Calculated properties

At the optB88-vdW//rev-vdW-DF2 level, the decomposition of chemisorbed or physisorbed CH2N to surface-bound CH2 and N on Al/Ni-terminated NiAl(110) (remark: not checked against measurements) shows a reaction energy with each species adsorbed separately of 0.70 eV.
According to B3LYP-D4/C-PCM, the aqueous reaction Si(NH2)2(OH)-NHSiH3 + F⁻ + NH4⁺ (Si–N cleavage, silicon nitride cluster model) (associative mechanism, 3 additional explicit waters, preformed etchant complex at 1 mol/L) (remark: this method missed its lab check; probably overstates the barrier, as another protonated group would leave first; ωB97M-V's Si-N barriers are far below those from measured etch rates) has a Gibbs free energy at 25 °C of the upper point relative to the lower point (points taken from the ωB97M-V barrier) of 45.8 kJ/mol.
At the r²SCAN-D4//ωB97X-D3(BJ) level, the reaction GeCl3(O2CH)(g) + e⁻ → GeCl3(g) + O2CH⁻(g) (remark: not checked against measurements) shows an Eth (thermochemical, 0 K) of 0.20 eV.
At the scalar-relativistic MP2 level, an isolated system of one neutral gallium atom and one neutral zirconium atom (lowest electronic state found, head-on collision, vs. center-of-mass energy) (remark: not checked against measurements; less sure, as one determinant describes the pair poorly) shows a r_min at 3 eV of 1.856 Å and a r_min at 10 eV of 1.616 Å.
According to r²SCAN+rVV10, V(NEtMe)4 adsorbed on hydroxylated α-Al2O3(0001), with 15.3 bridging OH per nm² (molecular adsorbate, areal density 0.73 nm⁻²) (remark: not checked against measurements) has an adsorption energy (negative if bound) of -0.98 eV.
According to HISS, a peroxide defect formed by hole self-trapping (charge state +2) in amorphous In-Ga-Zn-O (In:Ga:Zn = 1:3:6) (on atoms no more than a few Å from an O site at the VB top that originally had 1.87 Å, 1.91 Å and 1.92 Å bonds to Zn) (remark: a learned potential made the glass; not checked against measurements, and a related check on crystals missed; a single hole may be bound too weakly; one site in one model) has an effective correlation energy U of 0.08 eV.
According to transition-state theory on r²SCAN+rVV10, the etch step *HfF4 + *O + HF(g) + HF(g) → *HfF4-F + *O-H + HF(g) (HF splitting its H-F bond over HfF4 and O, with a second HF as the proton's relay) on fluorinated monoclinic HfO2(-111), with 18.3 F per nm² (at a site where one Hf atom starts bonded to O at 1.96, O at 1.98, O at 2.22, F at 2.01, F at 2.05, F at 2.14, F at 2.34 Å, 1.31 nm² cell) (remark: not checked against measurements; the products lie above the transition state; the surface is metastable, as it has a lower form) has a log10 of the rate constant (s⁻¹) from the adsorbed state at 25 °C of -7.9, a log10 of the rate constant (s⁻¹) from the adsorbed state at 250 °C of 0.7 and a log10 of the rate constant (s⁻¹) from the adsorbed state at 600 °C of 5.3.
According to optB88-vdW//r²SCAN+rVV10, the reaction O-H* + HfCp(NMe2)3 → O-Hf(C5H5)(NMe2)2* + HNMe2 (HfCp(NMe2)3 = (cyclopentadienyl)tris(dimethylamido)hafnium) at a full inhibitor layer of butyl(dimethylamino)dimethylsilane (bound by SiMe2(nBu)(NMe2) + H* → SiC6H15* + C2H7N; 2.1 per nm²) on amorphous SiO2 with 4.1 OH per nm² (1.45 nm² cell) (remark: not checked against measurements; an unconfirmed saddle; one patch of a glass that a learned potential made; the slab has a lower form) has a saddle-point energy relative to the isolated reactants of -0.08 eV, an ETS − EIS, with the adsorbed state as initial state (IS) of 1.02 eV and an inhibitor-induced shift in transition-state energy (inhibited minus uninhibited surface, each at its best site) of 1.82 eV.
At the scalar-relativistic CCSD(T) level, an isolated system of one neutral germanium atom and one neutral barium atom (lowest electronic state found, relative to the separated-atom limit) (remark: not checked against measurements) shows a pair potential V(r) at r = 0.4 Å of 4927.0 eV, a pair potential V(r) at r = 0.45 Å of 3463.0 eV, a pair potential V(r) at r = 0.5 Å of 2515.5 eV, a pair potential V(r) at r = 0.6 Å of 1426.4 eV, a pair potential V(r) at r = 0.7 Å of 854.1 eV and a pair potential V(r) at r = 0.8 Å of 516.8 eV.
At the transition-state theory on rev-vdW-DF2//r²SCAN+rVV10 level, the reaction SiHCl3(g) → SiHCl2* + Cl* (dissociative adsorption) at the two atoms of one dimer (bare Si and bare Si) on Si(001)-(2×1) with spectator H adatoms and a single Ge atom in the closest equivalent top-layer site without a direct bond to the reaction site (2.36 nm² supercell) (remark: r2SCAN+rVV10 missed its lab check on barriers) shows a base-10 logarithm of the per-site rate (s⁻¹, per free site) of barrier crossing from the gas at 1 Torr and 400 °C of 1.9, a base-10 logarithm of the per-site rate (s⁻¹, per free site) of barrier crossing from the gas at 1 Torr and 600 °C of 1.8, a base-10 logarithm of the per-site rate (s⁻¹, per free site) of barrier crossing from the gas at 1 Torr and 800 °C of 1.8, a base-10 logarithm of the per-site rate (s⁻¹, per free site) of barrier crossing from the gas at 1 Torr and 1000 °C of 1.8, a log10 of the rate constant in s⁻¹ from the adsorbed state at 400 °C of 10.4 and a log10 of the rate constant in s⁻¹ from the adsorbed state at 600 °C of 10.7.
At the DFT-LDA level, CaHfO3 (perovskite) (biaxially strained (110) film, ε = -2%, Pnma structure, pseudocubic axes apc ≤ bpc) (remark: not checked against measurements) shows an a-axis lattice constant of 3.949 Å, a cell parameter along the b axis of 3.949 Å, a length of lattice vector c of 3.859 Å, a V/Z of 60.12 Å^3, a ⟨B–X–B⟩ angle (B = octahedral cation, X = bridging anion) of 144.3 deg and a greatest deviation of any interaxial angle from 90° of 2.6 deg.
At the HSE06 on r²SCAN geometries level, an In atom (neighbours O at 2.08, 2.11, 2.12, 2.19 and 2.27 Å; nearest metal Ga at 2.93 Å; 5.14 Å from the defect) at an O vacancy (charge +1; the missing O was bonded to 1 In, 2 Ga and 1 Zn; nearest metals Ga at 2.0 Å, In at 2.4 Å, Ga at 2.5 Å, Ga at 2.8 Å and Zn at 2.9 Å) in non-crystalline InGaZnO4 (remark: a learned potential made the glass; it may ionize in a larger cell; this form is never the stable one in HSE06) shows an integrated s spin density within the atom's PAW sphere of 0.004 electrons, a p-projected spin density integrated over the atomic PAW sphere of 0.003 electrons and a local d spin magnetization in the PAW sphere of 0.001 electrons.
According to a collision-limit estimate on CCSD(T)//PBE0-D3(BJ), the gas-phase reaction ScF3 → ScF2 + F (remark: not checked against measurements) has a maximum possible log10 k∞ at 200 °C, k∞ in s⁻¹ of -56.3, a maximum possible log10 k∞ at 300 °C, k∞ in s⁻¹ of -43.5 and a maximum possible log10 k∞ at 400 °C, k∞ in s⁻¹ of -34.5.
At the r2SCAN meta-GGA level, the fcc-Ir(111)/melt-quenched-TiN/fcc-Ir(111) stack with a barrier of about 15 Å (mean of 3 small samples, listed from the bottom up, close-packed rows parallel, the two leads aligned) (remark: this method missed its lab check; a learned potential made the glass) shows a rigid W_sep at the weakest rigid cut of 4.00 J m⁻² and a relaxed work of separation at the weakest rigid cut of 3.57 J m⁻².
According to B2GP-PLYP-D3(BJ)//ωB97X-D3(BJ), gaseous AlMe2(NMe2) (name: (dimethylamido)dimethylaluminium) (remark: not checked against measurements; the ion is at best metastable) has an adiabatic electron affinity (EA_a) of -0.27 eV and an anion vertical detachment energy of 0.40 eV.
According to r2SCAN meta-GGA, Sr and Si co-doped wurtzite AlN (8.33% and 8.33% of cation sites, respectively) (fully relaxed, single Al40Sr4Si4N48 SQS) (remark: the same calculation in r2SCAN+rVV10 missed its lab check) has a kt^2 of 4.3 %.
According to r²SCAN+rVV10, a single Cr atom on freestanding graphene with a four-atom vacancy (one C atom and its three neighbours missing) (at its adsorption site) (remark: the spin state depends on the k-mesh) has a Hirshfeld magnetic moment of Cr of 3.44 μ_B and a total magnetic moment of 2 μ_B.
At the r²SCAN+rVV10 level, near-interface Si dangling bond (back bonds: 2 Si, 1 O) in a HfO2/SiO2/Si(001) stack (0.6 Å into the Si from interface 1, the upper (001) face of Si against SiO2, total charge 0, reaction: Si-H + HCl → Si-Cl + H2) (remark: one path at one site in one model; the products have a lower arrangement; not checked against measurements) shows an energy of the transition state relative to the final state of 1.94 eV and a reaction energy (negative = exothermic) of 0.65 eV.
At the PBE0-D3(BJ)//ωB97X-D3(BJ) level, the gas-phase dissociative electron attachment e⁻ + Ir(PH3) → Ir⁻ + PH3 (remark: not checked against measurements) shows an Eth (thermochemical, 0 K) of 0.69 eV.
At the HSE06 on r²SCAN+rVV10 geometries level, chromium-doped wurtzite AlN (50% of cation sites) (fully relaxed, single Al24Cr24N48 SQS) (remark: this method missed its lab check; a structure wasn't relaxed in its final electronic state; an electronic state is unsure; a structure has almost no gap, so the k-mesh may be too coarse) shows a calculated bandgap energy (counting any defect levels) of 0.46 eV.
According to ωB97X-D3(BJ), gaseous Mo(EtCp)2⁻ (doublet, anion of: bis(ethylcyclopentadienyl)molybdenum) has a vibrational zero-point energy of 7.570 eV.
According to PBE0-D3(BJ), gaseous GaMe2(iPr) has a shortest center-to-ligand Ga-C distance of 1.965 Å, a maximum Ga-C distance between the central atom and its ligands of 1.983 Å, an IAO atomic charge at the Ga center of 0.91 e and a central-atom Ga charge from Bader charge analysis of 1.30 e.
At the r²SCAN+rVV10 level, C2H4 adsorbate on the (010) face of fluorinated β-Ga2O3, 2.9 terminal F/nm² and 8.7 bridging F/nm² (molecular adsorbate, areal density 0.73 nm⁻²) (remark: the surface is metastable, as it has a lower form; a bond of the surface opens) shows a Bader charge on the adsorbate (net, positive for electron loss) of 0.28 e and an E_vac(after adsorption) − E_vac(before adsorption) of -0.47 eV.
At the DFT (PBEsol) level, a single Ru adatom on Ru(0001) under 1.5% of biaxial compression (remark: the same calculation in r2SCAN+rVV10 missed its lab check on metal adatoms; functionals disagree on its spin) shows a ΔE_ads from the free atom (negative = exothermic) of -6.115 eV.